crystal & space group & functional & result \\
\hline
(101) PrZn₃ surface & Pnma & r²SCAN & surface energy σ 1.12 J m⁻² \\
(110) MnCo₂Rh surface & F4̄3m & r²SCAN & E_vac − E_F 4.71 eV \\